crystal & system & theory & remark & effective electron correlation energy, U_eff, of the defect in charge state 0 [eV] \\
\hline
interstitial H near the interface of SiO2 on the polar faces of 4H-SiC (model 3) & 0.1 Å into the amorphous SiO2 from interface 2, the C face, (000-1), of 4H-SiC against SiO2, bonded to 1 C at charge +1, bonded to 1 Si at charge -1 & r2SCAN & one site in one model; its depth differs with its charge; the same calculation in HSE06 missed its lab check & -1.49 \\